Mn6FeAlO2 in Fm-3m, No. 225 was studied in LDA+U, where its DOS within ~0.2 eV of E_F equals 0.560 states/eV per atom, its spin polarization near E_F equals -18.28 % and its largest on-site spin moment equals 3.804 μB.

V5Se2 in I4/mmm, No. 139 (+1.5% [100]/[001] shear strain) was studied in vdW-DF, where its DOS within ~0.2 eV of E_F equals 0.944 states/eV per atom.

Ni3Pt2Ga in Cmmm was studied in HLE17, where its DOS within ~0.2 eV of E_F equals 1.048 states/eV per atom.

Within PBEsol, MnCoFe2Ni2 in P2/m, No. 10 (remark: doubtful) is found to have a DOS within ~0.2 eV of E_F of 1.252 states/eV per atom and a spin polarization near E_F of 32.14 %.

Pd2AuCuSn4 in P-3m1 (on the lattice of Co2AuCuSn4) was studied in r²SCAN+rVV10, where its DOS within ~0.2 eV of E_F equals 0.312 states/eV per atom.

In3GaNAs3 in R3m, No. 160 (pressurized to 8 GPa) was studied in HSE06, where its DOS within ~0.2 eV of E_F equals 0.085 states/eV per atom.

Within MS-B86bl, Ta4InC2As in P-6m2 is found to have a DOS within ~0.2 eV of E_F of 0.365 states/eV per atom.

LaAu2CdGa2 in P-3m1, No. 164 was studied in r2SCAN, where its DOS within ~0.2 eV of E_F equals 0.469 states/eV per atom.

BeAg2SnSe4 in I-42m was studied in PBEsol, where its DOS within ~0.2 eV of E_F equals 0.097 states/eV per atom.

NiAgCuAl in Pmmm, No. 47 (+3% (001) biaxial strain) was studied in LAK, where its DOS within ~0.2 eV of E_F equals 0.419 states/eV per atom and its average Fermi velocity equals 5.974 10⁵ m/s.

Ni5In2Pb in I4/mmm, No. 139 was studied in PBEsol, where its DOS within ~0.2 eV of E_F equals 0.626 states/eV per atom, its Voigt–Reuss–Hill shear modulus equals 34.96 GPa, its isotropic Young's modulus in the Voigt–Reuss–Hill (VRH) scheme equals 97.14 GPa, its stiffness matrix element C11 equals 154.0 GPa, its stiffness matrix element C12 equals 143.8 GPa and its stiffness matrix element C13 equals 137.7 GPa.

Zr2Au2C in R-3m, No. 166 was studied in PBEsol, where its DOS within ~0.2 eV of E_F equals 0.468 states/eV per atom, its Voigt–Reuss–Hill shear modulus equals 56.13 GPa, its isotropic Young's modulus in the Voigt–Reuss–Hill (VRH) scheme equals 149.5 GPa, its stiffness matrix element C11 equals 202.3 GPa, its stiffness matrix element C12 equals 87.95 GPa and its stiffness matrix element C13 equals 133.3 GPa.

Within HSE06, Co4Pt5Cu in P4/mmm, No. 123 (+1% (001) biaxial strain) is found to have a DOS within ~0.2 eV of E_F of 0.374 states/eV per atom, a spin polarization near E_F of -40.05 % and a largest on-site spin moment of 2.390 μB.

MgZrPdAg in F-43m was studied in MS-B86bl, where its DOS within ~0.2 eV of E_F equals 0.732 states/eV per atom and its average Fermi velocity equals 4.315 10⁵ m/s.

Within rVV10, HfSeTe in P3m1, No. 156 is found to have a DOS within ~0.2 eV of E_F of 0.185 states/eV per atom, an average Fermi velocity of 3.233 10⁵ m/s, a Voigt–Reuss–Hill shear modulus of 20.02 GPa, an isotropic Young's modulus in the Voigt–Reuss–Hill (VRH) scheme of 49.50 GPa, a stiffness matrix element C11 of 85.50 GPa and a stiffness matrix element C12 of 17.78 GPa.

Within r2SCAN, MoZr2N in Immm, No. 71 is found to have a DOS within ~0.2 eV of E_F of 0.680 states/eV per atom and an average Fermi velocity of 3.019 10⁵ m/s.